r²SCAN+rVV10//rev-vdW-DF2 run on (CH3)3CN adsorbate layer on the Si termination of hexagonal MoSi2(10-11), 1.78 nm² cell (remark: not checked against measurements; the surface itself rearranges; at best metastable in rev-vdW-DF2; may be far too high, as forms that rebuild the surface were set aside) finished: adsorbate formation energy, averaged over all adsorbates at 5.1/nm², with respect to CH4(g), NH3(g) and H2(g) = 3.52 eV
rev-vdW-DF2//r²SCAN+rVV10 run on hydrogen-passivated Si0.5Ge0.5(100)-(2×1) surface with a single H on every dimer atom, full inhibitor layer of aniline (bound by aniline → C6H6N* + H*, opening a bond of the surface), 1.22 nm² cell, 3.3 molecules per nm² (remark: r2SCAN+rVV10 missed its lab check on layers' densities and losses; this layer may not form) finished: mean ΔEr per molecule = -0.42 eV, reaction energy of putting back the most weakly held molecule = -0.28 eV
LDA on r²SCAN+rVV10 geometries run on a free-standing (010) film of 6 cation layers cut from antipolar orthorhombic (Pbca) ZrO2, indexed on a 10.1 × 5.3 × 5.1 Å cell, at -3% biaxial strain, bare (remark: not checked against measurements) finished: surface energy per unit area (mean of both faces, relative to the equally strained crystal) = 2.04 J/m², E − E_bulk(monoclinic P21/c, unstrained) = 562.9 meV per cation, bulk energy difference ΔE (equally strained parent crystal minus unstrained monoclinic P21/c) = 51.3 meV per cation, absolute vacuum-level difference between the two surfaces = 0.00 eV
RPBE run on Cu(100) covered with two pseudomorphic monolayers of Ni (remark: the added element's arrangement is assumed) finished: vacuum work function = 4.69 eV
DFT (r2SCAN) run on wurtzite GaN doped with 25% Sc on the cation sites, with the dopants aligned in continuous columns along the c axis, stress-free, Ga36Sc12N48 cell finished: a-axis length = 3.274 angstrom, c-axis lattice constant = 5.205 angstrom
DFT (r2SCAN) run on amorphous In-Ga oxide (In:Ga = 1:1), O atom (bonded to 2 In and 1 Ga; to 1 In and 2 Ga without the defect; 3.39 Å from the defect) at interstitial H (charge -1; as a hydroxyl; nearest metals Ga at 2.4 Å, Ga at 2.4 Å, Ga at 2.6 Å, In at 2.9 Å and In at 3.1 Å) (remark: such values missed their lab check; a learned potential made the glass; it may ionize in a larger cell; metals trap two of the electrons, and in HSE06 such forms are almost never as stable as charge +1; includes a lasting rearrangement of the glass) finished: ¹⁷O quadrupole coupling constant (C_Q) = 4.36 MHz, EFG asymmetry parameter η = 0.31
r²SCAN-D4//ωB97X-D3(BJ) run on gas-phase dissociative ionization e⁻ + MoCl2(OMe) → MoCl2 + OCH3⁺ (rearranged) + 2 e⁻ (remark: not checked against measurements) finished: thermodynamic threshold energy at 0 K = 11.22 eV
r²SCAN + Landauer transport run on Σ7 (0001) twist grain boundary in hcp Re (remark: this method missed its lab check; may not be converged) finished: resistance-area product = 0.581 fΩ m², mean electron reflectance = 46.8 %, Landauer G/A = 0.8049 ×10¹⁵ S/m²
r²SCAN+rVV10 run on wurtzite Al0.67Sc0.33N with Y on 8.33% of the cation sites, (0001) film at +1% biaxial strain, one quasi-random Al28Sc16Y4N48 cell finished: average Z*_Born(Al) for directions perpendicular to c = 2.67 e, Z*33(Al), mean, with axis 3 along c = 2.77 e, average Z*_Born(Sc) for directions perpendicular to c = 3.00 e, Z*33(Sc), mean, with axis 3 along c = 3.31 e, average Z*_Born(Y) for directions perpendicular to c = 3.19 e, Z*33(Y), mean, with axis 3 along c = 3.40 e
RPBE at r²SCAN's lattice run on zinc-blende GaAs (space group F-43m), B on Ga's site, charge 0, Td symmetry, local vibrational mode: the only one, 3-fold degenerate finished: vibrational wavenumber in the harmonic approximation using a cell with 64 sites and a single k point = 514 cm-1
scalar-relativistic Hartree-Fock run on an isolated pair of neutral Al and Tl atoms, lowest electronic state found, relative to the separate atoms (remark: not checked against measurements) finished: interatomic potential at 0.25 Å = 9887.6 eV, interatomic potential at 0.3 Å = 6353.6 eV, interatomic potential at 0.35 Å = 4289.9 eV, interatomic potential at 0.4 Å = 3000.4 eV, interatomic potential at 0.45 Å = 2143.4 eV, interatomic potential at 0.5 Å = 1558.5 eV
RPBE on rescaled rev-vdW-DF2 geometries run on Al in place of one Si atom in the top plane of the Ru/Si-terminated CsCl-type RuSi(110) surface (remark: the same calculation in rev-vdW-DF2 missed its lab check on pure metals) finished: ΔE_sub (Al from Al(s), Si to Si(s)) = -0.28 eV, segregation energy relative to the equivalent site 4.2 Å below the surface (negative if this site is favored) = 0.17 eV
r²SCAN+rVV10 run on a-Al2SiO5, one triplet O2 molecule, at one cell's bottleneck, in a ring of 4 Al, 2 Si and 6 O atoms, centred 1.46 Å from the nearest atom of the undisturbed glass, closest contact O to O 2.38 Å, at the transition state (remark: a learned potential made the glass; the search can miss sites where the gas takes an electron or reacts) finished: harmonic vibrational frequency of the guest's highest mode with the glass atoms frozen = 1450 cm-1, 2nd highest harmonic frequency from the guest-only partial Hessian = 330 cm-1, harmonic wavenumber ν̃ of the 3rd highest guest mode in a rigid glass matrix = 270 cm-1, 4th highest harmonic frequency of the guest (host atoms fixed) = 250 cm-1, 5th highest harmonic frequency of the guest (host atoms fixed) = 180 cm-1
harmonic transition-state theory on r²SCAN+rVV10//rev-vdW-DF2 run on reaction Ru(CH3C(O)CC(CH3)O)(acac)2* → Ru(acac)2* + CH3C(O)CC(CH3)O* on Al-terminated RuAl(100), acac: acetylacetonate (remark: the same calculation in rev-vdW-DF2 missed its lab check on barriers) finished: log10 kb (s⁻¹ per site, unit coverages) at 300 °C = -10.0
r²SCAN+rVV10 run on rearranged form of fluorinated β-Ga2O3(010), with terminal F and bridging F, after replacing 1.5 O per nm² by 2 F each, 1.37 nm² cell finished: number of cleaved back bonds in the supercell = 0.0
LAK on r²SCAN geometries run on amorphous InGaZnO4 with a low mass density of 4.75 g cm⁻³, O atom (bonded to 1 Ga and 2 Zn; 2.93 Å from the defect) at an O vacancy (charge +2; the missing O was bonded to 2 In and 1 Ga; nearest metals In at 2.1 Å, In at 2.3 Å, Ga at 2.7 Å, Ga at 3.3 Å and Ga at 3.9 Å) (remark: such values missed their lab check; a learned potential made the glass) finished: ¹⁷O quadrupole coupling constant (C_Q) = 4.03 MHz
ωB97M-V//r²SCAN+rVV10 run on amorphous HfO2 with 6.7×10¹⁴ OH/cm², reaction [C6H5N]H* + Hf(OtBu)4 → [C6H5N]Hf(OtBu)3* + tBuOH (Hf(OtBu)4 = tetrakis(tert-butoxo)hafnium) at a full inhibitor layer of aniline (bound by aniline + OH* → C6H6N* + H2O; 4.2 per nm²), 1.19 nm² cell (remark: not checked against measurements; from a constrained structure, not a true saddle; one patch of a glass that a learned potential made; the products lie above the transition state) finished: ETS relative to the separated reactants = 1.40 eV
rev-vdW-DF2//r²SCAN+rVV10 run on aniline adsorbed on hydroxylated bixbyite In2O3(111), with 3.4 bridging OH per nm², coverage 0.56 per nm², intact (remark: not checked against measurements; a bond of the surface opens) finished: adsorption energy (negative if bound) = -1.30 eV
RPBE//r²SCAN+rVV10 run on adsorbate-free α-Al2O3(0001), reaction Al(dmae)3* + 3 H* (on O) → Al vacancy holding 3 H + Al(dmae)3(g) (dmae = 2-dimethylaminoethoxide) at a top Al atom (originally bonded to 3 O), 1.37 nm² cell (remark: not checked against measurements; a state may be metastable; crowded by its periodic images) finished: energy to desorb the etch product = 2.49 eV
r²SCAN+rVV10//rev-vdW-DF2 run on Si(ads) on Mo3Si(110) with Si termination, 1.35 nm² cell (remark: not checked against measurements) finished: average formation energy per adsorbate with respect to SiH4 and H2 gases, 17.7 adsorbates/nm² = -0.10 eV
ωB97X-D3(BJ) run on intermediate species in the vapor-phase ligand exchange of TaCl5 with AlH(CH3)2 producing TaHCl4 and Al(CH3)2Cl, singlet, with both the old and the new bonds finished: interatomic distance R(Ta-Cl) for the bond cleaved during the reaction = 2.54 angstrom, Mayer bond order of the reaction's scissile Ta–Cl bond = 0.57, interatomic distance R(Al-H) for the bond cleaved during the reaction = 1.73 angstrom, Mayer bond order of the reaction's scissile Al–H bond = 0.34, Ta-H bond distance (bond that forms during the reaction) = 1.88 angstrom, Mayer bond index of the Ta-H bond that the reaction creates = 0.56
B2GP-PLYP-D3(BJ)//ωB97X-D3(BJ) run on gas-phase dissociative electron attachment e⁻ + Al(vinyl)Cl → Al(vinyl) + Cl⁻ (remark: not checked against measurements) finished: thermodynamic threshold energy at 0 K = 0.07 eV
HSE06-D3(BJ)//r²SCAN+rVV10 run on amorphous SiO2 with 4.1 OH per nm², TiBr4 adsorbed, 1.45 nm² cell (remark: not checked against measurements; one patch of a glass that a learned potential made; the reference surface relaxed to a lower form; the slab has a lower form) finished: molecular adsorption energy (negative if bound) = -0.87 eV
DFT (LDA) run on Ti-doped monoclinic ZrO2 (P21/c) with 6.25% of cation sites substituted, clamped to the polar phase's (001) plane at +3% biaxial strain, in its own lowest orientation, one quasi-random Zr30Ti2O64 cell (remark: not checked against measurements) finished: shortest edge length of the pseudo-cubic unit cell = 5.048 angstrom, intermediate axis length of the pseudocubic unit cell = 5.145 angstrom, longest cell edge in the pseudocubic setting = 5.357 angstrom